First-principles data

| compound | symmetry | method | result |
|---|---|---|---|
| Al5InP3As3 | Pm | GFN1-xTB (tight binding) | mixing energy relative to In2PAs and Al2PAs in the Pm structure -118.7 meV per atom |
| AlGa2B3N3P3 | P-62m | DFT-LDA | heat of formation -0.32 eV atom⁻¹ |